DFT results

| Compound | Case | Functional | Remark | Result |
|---|---|---|---|---|
| H/Si(110) surface, H-covered everywhere but the reaction site | reaction Ge2H6(g) → Ge2H5* + H* (dissociative adsorption) at two top atoms that surface each other across a trough (bare Si and bare Si), 1.25 nm² cell | r2SCAN+rVV10 | not checked against measurements | E_ads of the unreacted molecule (negative = bound) -0.31 eV; E(product) − E(separated reactants) -2.64 eV |
| amorphous InGaZnO4 with 6.9 OH/nm² | reaction O-Zr(NMe2)3* + H2O → O-Zr(NMe2)2(OH)* + HNMe2 (co-reactant's ligand exchange; following O-H* + Zr(NMe2)4 → O-Zr(NMe2)3* + HNMe2; the grafted Zr is bonded to one O and one OH of the surface), 1.16 nm² cell | HSE06-D3(BJ)//r2SCAN+rVV10 | not checked against measurements; one patch of a glass that a learned potential made | E_ads of the unreacted molecule (negative = bound) -1.07 eV; overall reaction energy, from separated reactants to separated products -1.05 eV; pre-desorption reaction energy, from separated reactants to adsorbed products -1.30 eV; desorption energy E_des (gaseous product) 0.25 eV |
| α-cristobalite SiO2(101) surface with 4.9 single silanol groups/nm² | reaction O-H* + InCl3 → O-InCl2* + HCl (first ligand exchange), 1.63 nm² cell | HSE06-D3(BJ)//r2SCAN+rVV10 with a CCSD(T) cluster correction | not checked against measurements | binding energy of the reactant to the surface (negative if bound) -1.40 eV; energy of the separated products relative to the separated reactants -0.39 eV; pre-desorption reaction energy E_rxn (vs. separated reactants) -0.77 eV; desorption energy of the gaseous byproduct 0.38 eV |
| uncovered InP(110) surface | reaction SiMe3(NMe2) → SiMe3* + NMe2* (dissociative adsorption), 1.47 nm² cell | HSE06-D3(BJ)//r2SCAN+rVV10 | not checked against measurements | E_ads of the unreacted molecule (negative = bound) -1.27 eV; E(product) − E(separated reactants) -0.83 eV |
| GaN(0001) with adsorbed H | reaction CH3(g) + H* → CH4(g) (abstraction by a radical) at a surface Ga atom, H on three top atoms in four, 1.05 nm² cell | RPBE//r2SCAN+rVV10 | not checked against measurements | E_ads of the unreacted molecule (negative = bound) -0.36 eV; overall reaction energy, from separated reactants to separated products -1.34 eV; pre-desorption reaction energy, from separated reactants to adsorbed products -1.14 eV; desorption energy E_des (gaseous product) -0.20 eV |
| clean Si(001)-(2×1) surface | reaction AsH3(g) → AsH2* + H* (dissociative adsorption; AsH2 goes to the Si atom and H to the C atom) at the two atoms of one dimer (bare Si and bare C), 2.36 nm² cell | r2SCAN+rVV10 | not checked against measurements | E_ads of the unreacted molecule (negative = bound) -0.73 eV; E(product) − E(separated reactants) -2.59 eV |
| Si0.5Ge0.5(100)-(2×1), with one H on each dimer atom | etch step (*Ge)2(*SiH)GeH + HF(g) → (*Ge)2(*SiH)GeF + H2(g) (HF replacing H), 1.22 nm² cell | r2SCAN+rVV10 | not checked against measurements; one random arrangement of the alloy | adsorption energy E_ads prior to reaction, with negative values for exothermic adsorption -0.24 eV; net reaction energy including product desorption, relative to the separated reactants -0.38 eV; energy of the adsorbed product state with respect to the separated reactants -0.44 eV; desorption energy of the product molecule 0.05 eV |
| Br-terminated Ge(100)-(2×1) (one Br per dimer atom) | etch step (*Ge)2GeBr2 + HBr(g) → (*Ge)GeBr3 + *GeH (HBr breaking the Ge-Ge back bond; once the site has reacted with 1 Br2), 1.28 nm² cell | rev-vdW-DF2//r2SCAN+rVV10 | not checked against measurements; includes the strain of a crowded layer; one ligand starts as a bridge to another atom | adsorption energy ΔE_ads of the unreacted species (more negative = more strongly bound) -0.21 eV; energy of reaction from isolated reactants to product at the most favorable site sampled 0.53 eV |
| F-terminated α-Al2O3(0001) (10.2 F/nm²) | ligand transfer F* + Hacac → acac* + HF, which hands acac to a top Al atom (originally bonded to 2 O and 2 F), 1.37 nm² cell | ωB97M-V//r2SCAN+rVV10 | not checked against measurements; the starting site has a lower form | adsorption energy E_ads prior to reaction, with negative values for exothermic adsorption -1.92 eV; net reaction energy including product desorption, relative to the separated reactants -1.34 eV; energy of the adsorbed product state with respect to the separated reactants -1.80 eV; desorption energy of the product molecule 0.46 eV |
| uncovered Rh(111) surface | reaction SiMe3(NMe2) → SiMe3* + NMe2* (dissociative adsorption), 0.99 nm² cell | r2SCAN+rVV10 | not checked against measurements; r2SCAN+rVV10's magnetism here may be an artefact | E_ads of the unreacted molecule (negative = bound) -1.53 eV; E(product) − E(separated reactants) -1.86 eV |
| β-Si3N4(0001) terminated with 6.0 NH2/nm² and 6.0 NH/nm² | etch step (*N)2(*NH)Si(OH) + HCOOH(g) → (*N)2Si(OCHO)(OH)···*NH2 (HCOOH adding across the Si-N back bond (to *NH)), 1.50 nm² cell | ωB97M-V//r2SCAN+rVV10 | not checked against measurements | adsorption energy E_ads prior to reaction, with negative values for exothermic adsorption -0.72 eV |
| strained Si0.75Ge0.25(001)-(2×1):H, lattice-matched in plane to Si (−1.0%), with the reaction site excluded from the H coverage | reaction Si2H6(g) → SiH3* + SiH3* (dissociative adsorption) at the two atoms of one dimer (bare Si and bare Si), 2.36 nm² cell | RPBE//r2SCAN+rVV10 | not checked against measurements; one random arrangement of the alloy | E_ads of the unreacted molecule (negative = bound) 0.16 eV; E(product) − E(separated reactants) -1.85 eV |